MoSi2 (I4/mmm), free-standing 0.47 nm diameter [110] nanowire, 6 atoms per repeat, as Mo2Si4 by r²SCAN (remark: partly reconstructed from the ideal cut; magnetic here, unlike the bulk, perhaps spuriously; functionals differ widely on its moments; its moments gain little, and may vanish with more k-points) => highest atom-resolved magnetic moment 0.54 μB, minimum atomic magnetic moment m<sub>min</sub> (negative when opposite to the largest moment) -0.54 μB, sum of local magnetic moments per 6-atom cell 0.00 μB